## Ga2CaLi [F-43m, no. 216]
DFT (PBEsol) results
mass density: 4.112 g/cc
mean distance to the closest neighbouring atom: 2.903 Å
lattice parameter along the a axis: 6.703 Å
mean Ga-site bond distance (CN = 8): 2.903 Å

## tetra-auricupride (CuAu), (001) biaxial strain, ε = +1%
DFT (LDA) results
remark: doubtful
mean Fermi velocity ⟨vF⟩: 9.481 10⁵ m/s
E_strain: 1.532 meV/atom